First-principles data

Compound & System & Theory & Remark & Reactive adsorption energy from the gas (negative if exothermic) [eV] \\
\hline
HfCp(NMe2)3 adsorbed on bare β-Si3N4(0001) & coverage 0.67 per nm², reacted: split into HfC11H22N3 (on N and Si) and H (on N), 1 C-H bond opened & rev-vdW-DF2//r2SCAN+rVV10 & not checked against measurements; the surface is metastable, as it has a lower form; other products may be lower & -5.69 \\
HBr adsorbed at the bare (1$\bar{1}$02) face of α-Al$_{2}$O$_{3}$ & coverage 0.82 per nm², reacted: split into Br (on Al) and H (on O), 1 Br-H bond opened & rev-vdW-DF2//r2SCAN+rVV10 & not checked against measurements; other products may be lower & -1.86 \\
CF$_{2}$ adsorbed on α-quartz SiO$_{2}$(10$\bar{1}$0) with 7.6 vicinal silanols per nm² & coverage 0.76 per nm², reacted: CHOF2 (with OH from the surface, on Si) & HSE06-D3//r2SCAN+rVV10 & the same calculation in r2SCAN+rVV10 missed its lab check; other products may be lower & -1.18 \\
MoO2Cl2 adsorbed on fluorinated rutile GeO2(110), with 5.6 terminal F and 5.6 bridging F per nm² & coverage 0.93 per nm², reacted: MoO2FCl2 (with F from the surface, on Ge) & RPBE-D3//r2SCAN+rVV10 & not checked against measurements; depends on the slab's thickness; other products may be lower & -0.24 \\
SiHMe3 adsorbed on fluorinated rutile TiO2(110), with 5.2 terminal F and 5.2 bridging F per nm² & coverage 0.87 per nm², reacted: split into SiC2H6F2 (with F2 from the surface, unbound) and CH4 (unbound), 1 Si-H and 1 Si-C bonds opened and 1 C-H bond formed & r2SCAN+rVV10 & not checked against measurements; electrons probably enter the slab's conduction band, so it's sensitive to the cell and method; depends on the slab's thickness; the surface is metastable, as it has a lower form; other products may be lower & -3.32 \\
CF2 adsorbed on hydroxylated monoclinic ZrO2(-111), with 2.3 terminal OH, 2.3 bridging OH and 2.3 H2O per nm² & coverage 0.75 per nm², reacted: CHF2 (with H from the surface, on O and Zr) & HSE06-D3//r2SCAN+rVV10 & not checked against measurements; other products may be lower & -3.32 \\
SiHCl$_{3}$ adsorbed on bare wurtzite-phase ZnO(10$\bar{1}$0) & coverage 0.75 per nm², reacted: split into SiHCl2 (on O and Zn) and Cl (on Zn), 1 Si-Cl bond opened & HSE06-D3//r2SCAN+rVV10 & not checked against measurements; other products may be lower & -2.95 \\
B2H6 adsorbed on hydroxylated monoclinic HfO2(001), with 7.6 bridging OH per nm² & coverage 0.95 per nm², reacted: 1 of its B on 1 O, 1 of its H on 1 Hf, rearranged, and in the adsorbate 1 B-H bond opened & HSE06-D3//r2SCAN+rVV10 & not checked against measurements; other products may be lower & -1.17 \\
Si$_{2}$H$_{6}$/bixbyite-Y$_{2}$O$_{3}$(111) (clean surface) & coverage 0.52 per nm², reacted: split into SiH3 (on Y) and SiH3 (on O), 1 Si-Si bond opened & rev-vdW-DF2//r2SCAN+rVV10 & not checked against measurements; other products may be lower & -1.98 \\
F$_{2}$ on the bare aluminum (111) surface & coverage 0.91 per nm², reacted: split into 2 × F (on Al), 1 F-F bond opened & rev-vdW-DF2 & the same calculation in r2SCAN+rVV10 missed its lab check & -8.31 \\